Calculated properties

Task: estimate the DFT (PBEsol) result for trigonal Co$_7$Ni$_2$Cu in P3m1, #156 (at p = 8 GPa).
Answer: net magnetic moment 1.2 μB/atom

Q: What does WC give for CrRh4 in I4/m?
A: The net magnetic moment is 0.3 μB/atom.

Task: estimate the mBEEF result for orthorhombic Mn$_2$HfTeO$_8$ in Cmmm, #65 (FM).
Answer: net magnetic moment 0.5 μB/atom

Task: estimate the r2SCAN+D3(BJ)-ATM result for triclinic C$_{14}$H$_{22}$CuN$_4$ in P-1, #2 (at p = 1 GPa).
Answer: net magnetic moment 0.0 μB/atom

Q: What does GAM give for tetragonal Mn$_3$Fe$_3$Pt$_2$Ni$_2$ in P4mm, #99 (at p = 3 GPa)?
A: The net magnetic moment is 2.2 μB/atom.

Task: estimate the optB88-vdW result for tetragonal CrCo$_5$ in P4/mmm, #123.
Answer: net magnetic moment 0.9 μB/atom

Q: What does PBEsol+SOC give for tetragonal La$_2$FeO$_4$ in I4/mmm, #139?
A: The net magnetic moment is 0.4 μB/atom.

Q: What does DFT (LDA) give for cubic Mo$_4$CoRh in F-43m, #216?
A: The net magnetic moment is 0.1 μB/atom.